First-principles data

MgCdZn2O4 (space group Cm) | PBE | shortest distance from Cd to its first shell of neighbours 2.172 Å | longest distance from Cd to its first shell of neighbours 2.204 Å
CdMnS2 (space group C2/m) | PBE | shortest distance from Cd to its first shell of neighbours 2.752 Å | longest distance from Cd to its first shell of neighbours 2.757 Å